First-principles data

crystal & symmetry & case & theory & result \\
\hline
BaSrHfS₄ (barium strontium hafnium sulfide) & Cmmm & - & SevenNet-0 (machine-learned potential) & maximum zone-centre vibrational frequency of the computational cell 438.1 cm^-1; energy relative to the I4mm ordering 0.241 meV per atom \\
SnTiO3 & R-3c & - & SevenNet-l3i5 (machine-learned potential) & maximum zone-centre vibrational frequency of the computational cell 741.5 cm^-1 \\
Pb2CdSnS4 & Imm2 & - & PET-MAD-S 1.6 (machine-learned potential) & maximum zone-centre vibrational frequency of the computational cell 259.1 cm^-1; energy relative to the P4mm ordering 6.358 meV per atom \\
La₄Pt₂Pd₂As₃P & C2 & - & SevenNet-l3i5 (machine-learned potential) & maximum zone-centre vibrational frequency of the computational cell 263.8 cm^-1; energy relative to the Imm2 ordering -5.768 meV per atom \\
Rb2I3BrF2 & Cmcm & Amm2 order with 50% unlike pairs & PET-MAD-S 1.6+D3(BJ) (machine-learned potential) & maximum zone-centre vibrational frequency of the computational cell 308.2 cm^-1; energy relative to the I4mm ordering -5.156 meV per atom \\
Tl₂FeSnTe₄ (thallium iron tin telluride) & I4̄2m & - & MACE-MPA-0 (machine-learned potential) & maximum zone-centre vibrational frequency of the computational cell 192.2 cm^-1 \\
CuIn6Sb2 & P-62c & - & PET-OMAD-S (machine-learned potential) & maximum zone-centre vibrational frequency of the computational cell 166.3 cm^-1; relative energy vs. the P6̄2m ordering with 50% heteroatomic pairs 41.92 meV per atom \\
CrSn₂ intermetallic & I4/mcm & - & SevenNet-0 (machine-learned potential) & maximum zone-centre vibrational frequency of the computational cell 188.6 cm^-1 \\
ReNiSn intermetallic & P4̄2m & - & PET-OMat-S (machine-learned potential) & maximum zone-centre vibrational frequency of the computational cell 259.2 cm^-1; energy relative to the F4̄3m ordering -44.45 meV per atom \\
ZnFeO2 & Pmmm & - & PET-OMat-S (machine-learned potential) & maximum zone-centre vibrational frequency of the computational cell 486.8 cm^-1 \\
Pt₂NiAl₃ intermetallic & I4̄2d & - & SevenNet-l3i5 (machine-learned potential) & maximum zone-centre vibrational frequency of the computational cell 306.8 cm^-1; energy relative to the P4̄m2 ordering -20.18 meV per atom \\
Ta₃NbRu₂ intermetallic & P1̄ & - & DFT (PBEsol) & maximum zone-centre vibrational frequency of the computational cell 234.0 cm^-1 \\